{"compound": "Ni3In2S2 shandite", "system": "neutral vacant indium site (Va_{In}) (6-fold site), 28-atom cell", "method": "r²SCAN", "density of states within about 0.4 eV of the Fermi level [states/eV per atom]": 0.431}
{"compound": "W2Nb2C3", "space_group": "I4/mmm, no. 139", "system": "neutral oxygen in an interstitial position (O_{i}), 35-atom cell", "method": "r²SCAN", "density of states within about 0.4 eV of the Fermi level [states/eV per atom]": 0.413}
{"compound": "LaB6", "space_group": "Pm-3m, no. 221", "system": "(111)-oriented surface, 4.8 Å film", "method": "PBEsol", "mean distance to the nearest neighbour [Å]": 1.810, "distance between the film's outermost nuclei [Å]": 3.088, "shortest distance between two atoms [Å]": 1.620}
{"compound": "ordered Hf0.5Ti0.5S2", "space_group": "P2/m, no. 10", "system": "sheet, 1 layer", "method": "PBE+D3(BJ)", "theoretical smallest direct gap [eV]": 0.381}
{"compound": "Pb2SnS3", "space_group": "P2_1/m, no. 11", "system": "aluminum atom occupying a lead lattice site (Al_{Pb}) (site 2 of 2), 1 in 8", "method": "r²SCAN", "remark": "doubtful: it includes the strain energy of another functional's geometry", "substitution energy [eV]": -0.06}
{"compound": "Ti2NbCo8Al", "space_group": "Pmm2", "system": "neutral Nb-on-Ti antisite (next to 12 Co, 2 Nb and 2 Ti), 24-atom cell, from the pure elements", "method": "PBEsol", "defect formation energy [eV]": 0.51}
{"compound": "Au2CuIn", "space_group": "P4/mmm", "system": "under +1% of biaxial strain in the (001) plane", "method": "PW91", "density of states within about 0.4 eV of the Fermi level [states/eV per atom]": 0.292}
{"compound": "Li4PH", "space_group": "I4_1/a, no. 88", "system": "(001)-oriented surface, 9.0 Å film", "method": "PBEsol", "ionization energy [eV]": 3.40}
{"compound": "Ga2CS", "space_group": "R3m, no. 160", "system": "(11-20)-oriented surface, 5.3 Å film", "method": "HSE06@PBE", "theoretical band gap [eV]": 1.27}
{"compound": "HfTiSi4", "space_group": "P2/c", "system": "(001) surface, 6.1 Å film", "method": "PBE", "theoretical band gap [eV]": 0.00}
{"compound": "cubic SrTiO3", "space_group": "Pm-3m", "system": "Ta substituting for Ti, 1 in 7", "method": "PBEsol", "substitution energy [eV]": 0.66}
{"compound": "ordered Si0.25Ge0.75", "space_group": "P-4m2, no. 115", "method": "HSE06@PBE", "theoretical widest gap near the Fermi level [eV]": 0.840, "theoretical gap between filled and empty levels [eV]": 0.840}